First-principles data

crystal, space group, system, functional, remark, result
Y₃GaS₆, Cmc2₁, "Pr_Y defect, 4a site at x = 0, y = 0.1, z = 0, growth conditions giving the lowest defect formation energy", r2SCAN with HSE06 band edges, -, formation energy with Fermi level in mid gap 0.13 eV
SrLaSbTe, R3m, "La vacancy, in the growth that favours it most", r2SCAN+rVV10 with HSE06 band edges, further charges may be stable, formation energy with Fermi level in mid gap 2.90 eV
AgCuHgSiS4, I-4, "Ag vacancy, in the growth that favours it most", r2SCAN with HSE06 band edges, -, formation energy with Fermi level at valence band top (charge +1) 1.67 eV; formation energy with Fermi level at valence band top (charge 0) 1.06 eV; formation energy with Fermi level at valence band top (charge -1) 1.12 eV
GaAs₀.₇₅₆Sb₀.₂₄₄, F4̄3m, random mixed crystal, HSE06, -, computed band gap 1.10 eV
wurtzite GaN, P63mc, Al on Ga's site next to F on N's site, HSE06, shallow levels aren't counted, highest stable charge 2 e; lowest stable charge 0 e
Li₂CaGeO₄ (lithium calcium germanate), I4̄2m, Ni_Li defect, r2SCAN with HSE06 band edges, -, emission width at 300 K (hole capture at charge 0) 0.67 eV
(100) CaLa₂Se₄ surface, I4̄2d, "terminated by half a plane of Ca, with 2 Se beneath, from the bulk band edges", r2SCAN+rVV10, -, electron affinity 2.56 eV
AgZnGaTe₃, Cm, Va_Zn defect, r2SCAN+rVV10 with HSE06 band edges, further charges may be stable, unpaired electrons (charge -1) 1; unpaired electrons (charge -2) 0.00
SrAg2SiS4, I222, -, r2SCAN with HSE06 band edges, -, p type limit above valence band -1.13 eV; n type limit below conduction band 1.45 eV
(110) CrGeWO₆ surface, P4₂nm, "terminated by O (out of 3 O), with 2 O (out of 3 O) and Cr₂Ge₂W₂O₆ beneath, from the bulk band edges", r2SCAN+U, -, ionization potential 7.11 eV
BaCoP₂O₇, P1̄, "neutral Va_O defect, 2i, frac. coords. 0.27 0.63 0.09, μ_O at the O-rich limit", r2SCAN+U, -, change of net moment 0.0 μB
Sb₂S₀.₃₁₂Se₂.₆₈₈, Pnma, random mixed crystal, r2SCAN+rVV10, -, mixing energy 2.0 meV/atom; interaction parameter 0.036 eV per shared site; density 5.61 g/cm³; volume above Vegard's law 0.3 %
SrRhSi, P4/nmm, -, r2SCAN+rVV10, -, exfoliation energy 55.1 meV/Å²; exfoliation energy 152 meV/atom; layer states at Fermi level 0.79 per eV per atom; layer work function 2.74 eV; layer thickness between outermost nuclei 5.28 Å
(112̄2) ZrRhSn surface, P6̄2c, "Rh-terminated, with Sn beneath", r2SCAN, -, work function 4.46 eV
Ru₉Zn₇Sb₈, Fm3̄m, "neutral Va_Ru defect, 32f position, fractional coordinates 0.38, 0.38, 0.38, ruthenium-rich environment", r2SCAN, -, formation energy 0.20 eV
HgCdAsBr, Pmma, -, r2SCAN+rVV10, -, energy above hull 27 meV/atom; cohesive energy 2.07 eV/atom; density 6.38 g/cm³; formation energy with spin-orbit coupling -0.422 eV/atom